| compound | symmetry | method | field gradient Vzz (Pd) [×10²¹ V/m²] | field gradient's asymmetry (Pd) | quadrupole coupling size (Pd) [MHz] | highest NQR line (Pd) [MHz] | field gradient Vzz (Al) [×10²¹ V/m²] | field gradient's asymmetry (Al) |
|---|---|---|---|---|---|---|---|---|
| monoclinic Pd2Pt3Al2 | #12 | r²SCAN | 5.37 | 0.16 | 85.7 | 25.6 | 1.64 | 0.03 |